DFT results

With r2SCAN, we obtain for BaYAuS3 [Cmcm] an electron effective mass mn* (density of states) of 1.0 m₀, an effective conduction band density of states (300 K) of 2.6e+19 per cm³, an energy of the next conduction band above the lowest one of 0.13 eV, an effective hole mass of 0.99 m₀, a density-of-states mass md* for holes of 1.1 m₀ and a hole effective density of states (Nv) at room temperature of 2.9e+19 per cm³.
Calculations on Ba8CoTi3Si8O32 [P4, tetragonal] with r2SCAN+U yield an electron effective mass mn* (density of states) of 20 m₀, an effective conduction band density of states (300 K) of 2.2e+21 per cm³, a ΔE to next CB (same spin) of 0.00 eV, an energy offset to the CBM of the other spin channel of 2.51 eV, an effective hole mass of 6.3 m₀ and a density-of-states mass md* for holes of 2.6 m₀.
With r2SCAN+rVV10, we obtain for C7H6N2S3 [P21/c] an electron effective mass mn* (density of states) of 8.5 m₀, an effective conduction band density of states (300 K) of 6.2e+20 per cm³, an energy of the next conduction band above the lowest one of 0.00 eV, an effective hole mass of 1.7 m₀, a density-of-states mass md* for holes of 2.1 m₀ and a hole effective density of states (Nv) at room temperature of 7.7e+19 per cm³.
With r2SCAN+U, we obtain for CaCrO2Br [C2/m] an electron effective mass mn* (density of states) of 9.6 m₀, an effective conduction band density of states (300 K) of 7.5e+20 per cm³, a ΔE to next CB (same spin) of 0.33 eV, an effective hole mass of 3.4 m₀, a density-of-states mass md* for holes of 11 m₀ and a hole effective density of states (Nv) at room temperature of 9.7e+20 per cm³.